Rb5TeCl3 (space group Cmcm) by r2SCAN+rVV10 -> mass density 3.15 g/cc, cohesive energy 3.06 eV per atom